Formula; Space group; System; Method; Remark; Result
YAuCu4; F-43m, no. 216; -; PBEsol; -; frequency of the lowest Γ-point optical mode (negative values denote imaginary frequencies) 92.42 1/cm
C12H14MnN4O14; P-1; -; r2SCAN+rVV10; -; frequency of the lowest Γ-point optical mode (negative values denote imaginary frequencies) 51.08 1/cm
ordered Cu3Sn0.5Ge0.5; P4/mmm, no. 123; -; PBEsol; -; frequency of the lowest Γ-point optical mode (negative values denote imaginary frequencies) 85.53 1/cm
CaCuSbTe3; P21/m; -; MACE-MPA-0 (machine-learned potential); doubtful: it relaxed to a cell whose proportions differ from the given one's by over 8%; frequency of the lowest Γ-point optical mode (negative values denote imaginary frequencies) 34.37 1/cm
AgCd6Sn; P4/mmm; -; PET-MAD-S 1.6 (machine-learned potential); -; frequency of the lowest Γ-point optical mode (negative values denote imaginary frequencies) 20.15 1/cm
Ir3Ni3Cd2; Pmmm, no. 47; -; PBEsol; -; frequency of the lowest Γ-point optical mode (negative values denote imaginary frequencies) 52.02 1/cm
CePt2Al2; P4/nmm, no. 129; -; SevenNet-0 (machine-learned potential); -; frequency of the lowest Γ-point optical mode (negative values denote imaginary frequencies) 25.66 1/cm
RbKNaSb; P6_3mc, no. 186; -; PBEsol; -; frequency of the lowest Γ-point optical mode (negative values denote imaginary frequencies) 37.90 1/cm
Mo4CuPt2Ni; Amm2, no. 38; -; MACE-MPA-0 (machine-learned potential); -; frequency of the lowest Γ-point optical mode (negative values denote imaginary frequencies) 65.93 1/cm
CoIrNiSi6; P3m1; -; MACE-MPA-0 (machine-learned potential); -; frequency of the lowest Γ-point optical mode (negative values denote imaginary frequencies) 64.67 1/cm
HfZr3GeO10; R3m, no. 160; -; SevenNet-0 (machine-learned potential); -; frequency of the lowest Γ-point optical mode (negative values denote imaginary frequencies) -170.2 1/cm
Ti3Co4Pt; R-3m; -; PBEsol; -; frequency of the lowest Γ-point optical mode (negative values denote imaginary frequencies) 109.3 1/cm
In3GaSe3S; Cm, no. 8; -; MACE-MPA-0+D3(BJ) (machine-learned potential); -; frequency of the lowest Γ-point optical mode (negative values denote imaginary frequencies) 45.78 1/cm
BaSCl; C2/m; -; PBEsol; -; "frequency of the lowest Γ-point optical mode (negative values denote imaginary frequencies) 49.03 1/cm; direction-averaged optical dielectric constant 4.219; direction-averaged n(0) 2.054"
ZnScAlSeTe3; P1, no. 1; -; MACE-MPA-0 (machine-learned potential); -; frequency of the lowest Γ-point optical mode (negative values denote imaginary frequencies) 51.24 1/cm
Y2PdMn3In4; P-4m2, no. 115; -; PBEsol; -; frequency of the lowest Γ-point optical mode (negative values denote imaginary frequencies) 37.18 1/cm
Co3Pt2Pd2Ni; P-4m2, no. 115; -; EAM (force field); -; frequency of the lowest Γ-point optical mode (negative values denote imaginary frequencies) 92.41 1/cm
Co3PtCu3; Imm2, no. 44; -; EAM (force field); -; frequency of the lowest Γ-point optical mode (negative values denote imaginary frequencies) 53.38 1/cm
B3AlP4; Amm2, no. 38; -; r²SCAN; -; frequency of the lowest Γ-point optical mode (negative values denote imaginary frequencies) 128.6 1/cm
ZnIn2SnO6; R3; -; MACE-MPA-0 (machine-learned potential); -; frequency of the lowest Γ-point optical mode (negative values denote imaginary frequencies) 102.5 1/cm
ZrNbCoSi2; I-4m2; -; PBEsol; -; frequency of the lowest Γ-point optical mode (negative values denote imaginary frequencies) 107.1 1/cm
Ti2FeRuCo2Al2; P-4m2, no. 115; -; SevenNet-l3i5 (machine-learned potential); -; frequency of the lowest Γ-point optical mode (negative values denote imaginary frequencies) 103.9 1/cm
C14H18Br2At2N2; P-1, no. 2; -; PBEsol; -; "frequency of the lowest Γ-point optical mode (negative values denote imaginary frequencies) 21.25 1/cm; direction-averaged optical dielectric constant 3.168; direction-averaged n(0) 1.780"
MgCdY6In4; P4/mmm, no. 123; -; MACE-MPA-0 (machine-learned potential); -; frequency of the lowest Γ-point optical mode (negative values denote imaginary frequencies) 36.91 1/cm
SrV10O15; Cmce, no. 64; under uniaxial strain of +1% in the [010] direction; MACE-MPA-0 (machine-learned potential); doubtful: it relaxed to a cell whose proportions differ from the given one's by over 8%; frequency of the lowest Γ-point optical mode (negative values denote imaginary frequencies) -197.8 1/cm
C2H4Sb4; Cc, no. 9; at 3 gigapascals; r2SCAN+D3(BJ); -; frequency of the lowest Γ-point optical mode (negative values denote imaginary frequencies) 56.11 1/cm
Hg4P6N12O; I-43m, no. 217; -; PET-OMat-S (machine-learned potential); -; frequency of the lowest Γ-point optical mode (negative values denote imaginary frequencies) 60.70 1/cm
SrPdP; P63/mmc; -; r²SCAN; -; frequency of the lowest Γ-point optical mode (negative values denote imaginary frequencies) 74.35 1/cm
NbRh2Al5; Cm, no. 8; -; PET-OMAD-S (machine-learned potential); -; frequency of the lowest Γ-point optical mode (negative values denote imaginary frequencies) 76.35 1/cm
TiAu3; Pm-3m; -; EAM (force field); -; frequency of the lowest Γ-point optical mode (negative values denote imaginary frequencies) 77.90 1/cm
InAlSb2; R3m; +2% biaxial strain in the (0001) plane, other dimensions held; PET-OMAD-S (machine-learned potential); -; frequency of the lowest Γ-point optical mode (negative values denote imaginary frequencies) 46.07 1/cm
LiHfIrSn; F-43m, no. 216; -; r²SCAN; -; frequency of the lowest Γ-point optical mode (negative values denote imaginary frequencies) 148.0 1/cm